1. In3GaPSb3 (Cm), (010)-oriented surface, 6.6 Å thick film: SevenNet-l3i5 (machine-learned potential) surface energy 0.39 J/m2